Simulation summary

Calculations on Sc₂TaC₂ (space group C2/c, #15) with r²SCAN yield a density of 6.73 g/cm^3, a signed distance to the hull of all other phases (positive above) of -14 meV per atom, an E_coh of 6.95 eV atom⁻¹ and a N(E_F) of 0.32 per eV per atom.

Calculations on CuHg2Te3 (space group Imm2) with r2SCAN+rVV10 yield a density of 7.65 g/cm^3, a signed distance to the hull of all other phases (positive above) of 22 meV per atom, an E_coh of 2.30 eV atom⁻¹ and a N(E_F) of 0.44 per eV per atom.

Calculations on Ti₃NbIr₂ (space group Cmmm, #65) with r²SCAN yield a density of 11.19 g/cm^3, a signed distance to the hull of all other phases (positive above) of 0 meV per atom, an E_coh of 6.53 eV atom⁻¹ and a N(E_F) of 0.46 per eV per atom.

Calculations on RbK₂GdV₂O₈ (space group P-3m1, #164) with r2SCAN+U yield a density of 3.86 g/cm^3 and a signed distance to the hull of all other phases (positive above) of 1 meV per atom.

With r²SCAN, we obtain for Ba3SiO5 (space group I4/mcm) a density of 5.75 g/cm^3, a signed distance to the hull of all other phases (positive above) of -5 meV per atom and an E_coh of 5.93 eV atom⁻¹.

With r²SCAN, we obtain for spinel CdAl₂O₄ a density of 5.21 g/cm^3, a signed distance to the hull of all other phases (positive above) of 28 meV per atom and an E_coh of 5.50 eV atom⁻¹.

With r²SCAN, we obtain for Ba₄Zr₃O₁₀ (space group I4/mmm, #139) a density of 6.10 g/cm^3, a signed distance to the hull of all other phases (positive above) of 0 meV per atom and an E_coh of 6.65 eV atom⁻¹.

Calculations on Na2O (space group Fm-3m) with r²SCAN yield a density of 2.48 g/cm^3, a signed distance to the hull of all other phases (positive above) of -383 meV per atom and an E_coh of 3.02 eV atom⁻¹. When it is measured, the density is 2.395 g/cm³ and the cohesive energy is 881 kJ/mol (atomization energy of the solid, per formula unit).

Calculations on TiW₇ (space group Im-3m, #229) with r²SCAN yield a density of 17.51 g/cm^3, a signed distance to the hull of all other phases (positive above) of 7 meV per atom, an E_coh of 7.62 eV atom⁻¹ and a N(E_F) of 0.31 per eV per atom.

With r²SCAN, we obtain for chalcopyrite MgSnAs2 (space group I-42d) a density of 4.39 g/cm^3 and a signed distance to the hull of all other phases (positive above) of -40 meV per atom.

Calculations on Ca₂VN₃ (space group C2/c, #15) with r²SCAN yield a density of 3.43 g/cm^3, a signed distance to the hull of all other phases (positive above) of -144 meV per atom and an E_coh of 5.28 eV atom⁻¹.

Calculations on Ta4N5 (space group I4/m) with GGA-PBEsol yield a density of 13.30 g/cm^3, a signed distance to the hull of all other phases (positive above) of 29 meV per atom and a N(E_F) of 0.17 per eV per atom.